HISS+SOC predicts that the (001) surface plane of baryte-type CsMnO4 (7.9 Å film) has a calculated VBM–CBM gap of 4.31 eV.